Simulation summary

Q: What does PBEsol give for rhombohedral F6PdRu (space group R-3)?
A: The density of states within about 0.4 eV of the Fermi level is 0.655 states/eV per atom and the largest spin moment on one atom is 1.075 μB.

Q: What does MACE-MPA-0 (machine-learned potential) give for tetragonal Cd2Mg2Se5Sn (space group I4mm)?
A: The elastic constant C44 is 20.51 GPa, the Poisson's ratio (Hill average) is 0.297, the longitudinal speed of sound in a polycrystal is 4.026 km/s, the transverse speed of sound in a polycrystal is 2.163 km/s and the elastic Debye temperature is 250.9 K.